Calculated properties

1. glassy InGaZnO4, O atom (bonded to 2 In and 1 Ga; 3.23 Å from the defect) at an O vacancy holding two H (charge +2; as one H on metal and a hydroxyl; the missing O was bonded to 2 In and 1 Zn; nearest metals In at 2.0 Å, In at 2.3 Å, Zn at 2.7 Å, Ga at 3.4 Å and Ga at 3.6 Å): HSE06 on r2SCAN geometries (remark: such values missed their lab check; a learned potential made the glass; the structure isn't a minimum in HSE06) nuclear quadrupole coupling constant C_Q of ¹⁷O 3.92 MHz
2. dissociative electron attachment to gas-phase FeI3 yielding I⁻ and FeI2: r2SCAN-D4//ωB97X-D3(BJ) (remark: not checked against measurements) reaction threshold energy from thermochemistry at 0 K -1.09 eV
3. amorphous In-Ga-Zn-O (In:Ga:Zn = 2:3:1), O atom (bonded to 2 In and 2 Ga; to 1 In, 1 Ga and 1 Zn without the defect; 2.94 Å from the defect) at an O vacancy holding one H (charge -1; as H on metal; the missing O was bonded to 2 In, 1 Ga and 1 Zn; nearest metals In at 1.5 Å, In at 1.8 Å, In at 2.6 Å, In at 2.8 Å and Ga at 3.4 Å): r2SCAN meta-GGA (remark: not checked against measurements; a learned potential made the glass; metals trap two of the electrons, and in HSE06 such forms are almost never as stable as charge +1; without the cell's charged background, about 0.2 eV higher per unit of positive charge; with the core hole its sign may differ) initial-state contribution to the O 1s binding energy shift from the average over O atoms in the defect-free film -0.28 eV, O 1s BE shift (initial state only, same atom, defective minus pristine) 0.18 eV
4. amorphous SiO2 with 4.1 OH/nm², reaction O-[C2H6ClSi]* + MoCl5 → O-MoCl4* + [C2H6ClSi]Cl at a full inhibitor layer of dichlorodimethylsilane (bound by SiMe2Cl2 + H* → SiC2H6Cl* + HCl; 2.8 per nm²), 1.45 nm² cell: r2SCAN+rVV10 (remark: an unconfirmed saddle; one patch of a glass that a learned potential made; the slab has a lower form) Bader partial charge on the reacting O atom in the transition-state structure -1.65 e, Bader partial charge on the reacting Si atom in the transition-state structure 2.95 e, Bader partial charge on the reacting Mo atom in the transition-state structure 2.08 e, Bader partial charge on the reacting Cl atom in the transition-state structure -0.62 e
5. Cu/Cu(111), single adatom at a B-type step with alternating Cu and Si edge atoms: transition-state theory on RPBE with r2SCAN+rVV10's prefactor (remark: the same calculation in r2SCAN+rVV10 missed its lab check on barriers; the added element's arrangement is assumed) periphery-diffusion hopping rate per path along the foot of the step at 25 °C 41000 s⁻¹, periphery-diffusion hopping rate per path along the foot of the step at 100 °C 1.5e+06 s⁻¹, periphery-diffusion hopping rate per path along the foot of the step at 250 °C 9.1e+07 s⁻¹, periphery-diffusion hopping rate per path along the foot of the step at 400 °C 8.9e+08 s⁻¹
6. gaseous Al(OiPr)2⁺, singlet, rearranged, cation of: diisopropoxoaluminium: ωB97X-D3(BJ) ZPE correction 5.387 eV
7. cubic ruthenium aluminide in Pm-3m, (3 2 -1)-oriented surface, unreconstructed, vicinal to (110): LDA on rescaled PBEsol geometries (remark: not checked against measurements) γ_surf 2.89 J m⁻²
8. sphalerite-structure Ga0.75Sc0.25N:Y (8.33 at.% of cations), stress-free, one quasi-random Ga32Sc12Y4N48 cell: r2SCAN+rVV10 ECN(Ga) 4.0, average bond length of Ga 1.967 Å, ECN(Sc) 4.0, average bond length of Sc 2.075 Å, ECN(Y) 4.0, average bond length of Y 2.208 Å
9. gas-phase formation of In(C2H5)Cl2 and Al(C2H5)2Cl from InCl3 and Al(C2H5)3 via ligand exchange: PW6B95-D3(BJ)//ωB97X-D3(BJ) (remark: not checked against measurements) 298 K reaction enthalpy -80.3 kJ/mol
10. Mo(110) with adsorbed NH2NH: optB88-vdW//rev-vdW-DF2 (remark: the same calculation in rev-vdW-DF2 missed its lab check) formation energy with NH3(g) and H2(g) as reference states -0.40 eV
11. a-SiOCN (11 at.% H, Si40O40N18C10H14 supercell), one Xe atom, at one cell's bottleneck, in a ring of 8 Si, 1 C, 2 N and 5 O atoms, centred 2.14 Å from the nearest atom of the undisturbed glass, closest contact Xe to H 2.49 Å: r2SCAN+rVV10 (remark: not checked against measurements; the glass is a bond-switching model) ETS − E_gas for permeation (TS: highest point of the easiest path through the glass, gas: free-gas reference state) 1.50 eV, migration energy Em (deepest site to the peak of the lowest-barrier path across the glass) 1.71 eV, permeation-barrier zero-point correction ΔE_ZPE 0.02 eV
12. intermediate (IM) on the aqueous-phase pathway for Sc–O bond breaking by H3PO4 in the Sc(OH)2(H2O)-OSc(OH)2(H2O) cluster model of Sc2O3, 3 further explicit waters, etchant at 1 mol/L, a path on which the metal first binds the new group; at this point: with the bond whole and a new group other than water on the metal: ωB97M-V/SMD//B3LYP-D4 WBI of the Sc–O bond to the leaving group 0.42, intrinsic atomic orbital (IAO) charge on the Sc center 1.36 e, IAO partial charge of the leaving oxygen atom -0.84 e
13. wurtzite zinc oxide, Se_O defect, charge +2, atom: O with 1 Se at 1.94 Å and 3 Zn at 2.02 to 2.12 Å, 1.9 Å from the defect: r2SCAN ΔSCF (remark: such values missed their lab check) initial-state term of ΔEB(O 1s) (defective minus perfect crystal) 2.37 eV
14. gas-phase dissociative ionization e⁻ + InMe2(SMe) → InMe(SMe)⁺ + CH3 + 2 e⁻: CCSD(T)//ωB97X-D3(BJ) (remark: not checked against measurements) reaction threshold energy from thermochemistry at 0 K 9.04 eV
15. a free-standing (100) film of 6 cation layers cut from monoclinic (P21/c) Hf0.5Zr0.5O2, Hf and Zr in alternate planes, with 2 HCl taken up on each face per 27 Å² cell: HSE06 on r2SCAN+rVV10 geometries (remark: not checked against measurements; sensitive to the arrangement of H; the k-mesh can miss a band edge) E_vac − E_CBM(bulk) averaged over both faces 4.04 eV
16. antipolar orthorhombic (Pbca) Hf0.25Zr0.75O2 doped with 6.25 cat.% Ge, stress-free, one quasi-random Zr23Hf7Ge2O64 cell: r2SCAN+rVV10 (remark: not checked against measurements) smallest of the three pseudocubic lattice parameters 5.016 Å, intermediate edge length of the pseudocubic cell 5.060 Å, longest pseudocubic lattice parameter 5.219 Å
17. MFM capacitor at V = 0 (film: Pca21 Hf0.5Zr0.5O2 (001), both electrodes: Mo (110)), 8 cation planes thick, ordered alloy, bcc Mo strained to fit the film, abrupt single-domain model, polarization counted from cubic fluorite, polarized from bottom to top, with one O vacancy between cation planes 7 and 8 from the bottom, on a site that is fourfold in the bulk, one per 79 Å², neutral cell, planes counted from the interface that the polarization points away from: r2SCAN+rVV10 (remark: not checked against measurements) out-of-plane polar shift between the cation and anion sublattices at cation layer 2 0.27 Å, out-of-plane polar shift between the cation and anion sublattices at cation layer 3 0.29 Å, out-of-plane polar shift between the cation and anion sublattices at cation layer 4 0.29 Å, out-of-plane polar shift between the cation and anion sublattices at cation layer 5 0.29 Å, out-of-plane polar shift between the cation and anion sublattices at cation layer 6 0.29 Å, out-of-plane polar shift between the cation and anion sublattices at cation layer 7 0.28 Å
18. the gas-phase reaction SeMe(OiPr) → SeMe + OiPr: a collision-limit estimate on r2SCAN-D4//PBE0-D3(BJ) (remark: not checked against measurements) log10 of an upper bound on the high-pressure rate constant in s⁻¹ at 200 °C -4.7, log10 of an upper bound on the high-pressure rate constant in s⁻¹ at 300 °C -0.6, log10 of an upper bound on the high-pressure rate constant in s⁻¹ at 400 °C 2.3
19. trisilylamine adsorbed on bare Ge(100), with buckled dimers (p(2×2)), coverage 0.78 per nm², intact: r2SCAN+rVV10 (remark: this method missed its lab check; at best metastable, as a reacted form is lower in r2SCAN+rVV10) adsorption energy (negative if bound) -0.80 eV
20. Sigma-3 (112)[1-10] symmetric tilt grain boundary in face-centred cubic Au: r2SCAN meta-GGA (remark: not checked against measurements) Griffith work of fracture to the crystal's plain, relaxed surfaces 1.79 J m⁻², bulk W_sep on the GB planes 1.99 J m⁻²
21. orthorhombic Ni3Sn2, r2SCAN structure, axes b < a < c: LAK Sharvin conductance per unit area through the (001) plane 0.413 ×10¹⁵ S/m², Sharvin conductance per unit area through the (100) plane 0.644 ×10¹⁵ S/m², Sharvin conductance per unit area through the (010) plane 0.482 ×10¹⁵ S/m², Sharvin conductance per unit area through the (110) plane 0.523 ×10¹⁵ S/m², Sharvin conductance per unit area through the (101) plane 0.560 ×10¹⁵ S/m², Sharvin conductance per unit area through the (011) plane 0.458 ×10¹⁵ S/m²
22. gas-phase reaction Hf(MeCp)2(CH3)2 + SiH3OH → Hf(OSiH3)(MeCp)(CH3)2 + MeCpH, second reactant: a molecular model of a lone silanol, in its smallest model; surface modeled: silica; MeCpH: 1-methylcyclopentadiene: ωB97M-V//ωB97X-D3(BJ) (remark: not checked against measurements) 298 K reaction enthalpy -5.2 kJ/mol, reaction free energy ΔG at 100 °C and 1 bar -26.4 kJ/mol, reaction free energy ΔG at 200 °C and 1 bar -30.9 kJ/mol, reaction free energy ΔG at 300 °C and 1 bar -35.1 kJ/mol, reaction free energy ΔG at 400 °C and 1 bar -39.2 kJ/mol
23. Rh(CH2CHCH2)(CO)2(ads) → Rh(CH2CHCH2)(CO)(ads) + CO(ads) on RhSi(011) with Si termination, MnP structure type, axes b < a < c: rev-vdW-DF2 stretched Rh-C bond length in the TS geometry (bond breaking) 4.05 Å, magnitude of the imaginary frequency at the transition state in the rigid-slab approximation 91 cm-1, net Bader charge of the adsorbate at the transition state -1.08 e, ΔE_ZPE‡ for the forward reaction -0.05 eV
24. P–O bond cleavage in PO(OH)2-OPO(OH)2 (a cluster model of phosphosilicate glass) by HF in aqueous solution, 3 further explicit waters, etchant at 1 mol/L, associative path: r2SCAN-D4/SMD//B3LYP-D4 (remark: this method missed its lab check; in ωB97M-V/SMD it lies below a neighboring minimum, so is no barrier from that side) Gibbs free energy of the second transition state (H transfer) relative to the separated reactants at 25 °C 19.1 kJ/mol
25. gas-phase dissociative electron attachment e⁻ + InMe(PH3) → InMe⁻ + PH3: B2GP-PLYP-D3(BJ)//ωB97X-D3(BJ) (remark: not checked against measurements) reaction threshold energy from thermochemistry at 0 K 0.07 eV
26. Hf2Si2O5N2 with an amorphous structure, reaction Hf-N + HF → Hf-F + H-N of one molecule with one Hf-N bond, at one 2.33 Å bond picked for a low transition state, with the attacked Hf bonded to 3 N and 2 O, and the leaving N to 2 Si and 2 Hf at angles of 85°, 87° and 141° to the bond, before the molecule comes: r2SCAN+rVV10 (remark: a learned potential made the glass) q_Bader(attacked Hf) 2.46 e, net atomic charge of the leaving N from Bader analysis -2.18 e
27. Ir(211) with adsorbed CH2C(O)CC(CH)O: rev-vdW-DF2 nearest-neighbour C_ads–Ir_surf distance 2.05 Å, nearest-neighbour O_ads–Ir_surf distance 2.10 Å, longest C-C bond length in the adsorbate 1.51 Å, maximum C-O bond length within the adsorbate 1.28 Å
28. tetragonal (P42/nmc) ZrO2 with uncompensated vacancies on 4.69% of the O sites, stress-free, Zr32O61 cell: r2SCAN meta-GGA (remark: the same calculation in r2SCAN+rVV10 missed its lab check) total energy difference with respect to the polar Pca2_1 polymorph 17.3 meV per formula unit
29. gaseous AsH2(OEt), name: ethoxyarsine: r2SCAN-D4//ωB97X-D3(BJ) (remark: not checked against measurements; the ion is at best metastable) adiabatic electron affinity EA_ad -0.15 eV, vertical photodetachment energy of the anion 0.88 eV
30. gaseous W(CO)5, name: pentacarbonyltungsten: ωB97M-V//ωB97X-D3(BJ) proportion of C 2p character in the extra electron's orbital in the optimised anion structure 46 %, proportion of W 5d character in the extra electron's orbital in the optimised anion structure 20 %, proportion of O 2p character in the extra electron's orbital in the optimised anion structure 19 %, proportion of W 6s character in the extra electron's orbital in the optimised anion structure 5 %, residual weight of the relaxed anion's extra-electron orbital after projecting out the occupied free-atom shells 7 %, root-mean-square orbital radius r_rms of the excess electron (relaxed anion) 2.2 Å
31. tetragonal (P42/nmc) HfO2 with Ce on 6.25% of the cation sites, clamped to the polar phase's (111) plane at -2% biaxial strain, in its own lowest orientation, one quasi-random Hf30Ce2O64 cell: r2SCAN+rVV10 (remark: the tetragonal cell is distorted, and is tetragonal only on average) V/N_cation 34.48 Å³, half the trace of the in-plane stress tensor (tensile positive) 2.8 GPa
32. gas-phase dissociative ionization e⁻ + MoEt → Mo⁺ + C2H5 + 2 e⁻: CCSD(T)//ωB97X-D3(BJ) (remark: not checked against measurements) reaction threshold energy from thermochemistry at 0 K 8.94 eV